Computed values

orthorhombic Mg₂Cu₂AsP (Imma, orthorhombic) by DFT-PBEsol → energy of formation -0.40 eV per atom
trigonal CaAg₂Se₂ (P3̄m1, trigonal) by N12-SX → computed band gap 1.45 eV
trigonal TiMoSi₂C₄ (P3m1, trigonal), at 4 GPa by DFT-HSE06 (remark: without LO-TO splitting) → top optical phonon 815 cm⁻¹
cubic Y₂PtAu (Fm3̄m, cubic) by DFT-r2SCAN (remark: without LO-TO splitting) → top optical phonon 173 cm⁻¹